First-principles data

formula; symmetry; case; theory; specific surface energy [J m-2]
VFe4Co intermetallic; P3m1; (10-11)-oriented surface; r²SCAN; 2.75